Computed values

Calculations on GeNi2SiZr2 (P4mm) (on the lattice of Nb2Ni2GeSi) with GGA-PBEsol yield a product of resistivity and electron mean free path along the c direction of 17.45 10⁻¹⁶ Ω m².